formula; space group; case; method; cell volume per atom [Å³/atom]
Sn4H8N2S2; C2/c; -2% biaxial strain in the (001) plane; r²SCAN+rVV10; 15.8
Br₃ClI₂Rb₂W; Fmm2; -; DFT-r2SCAN; 35.0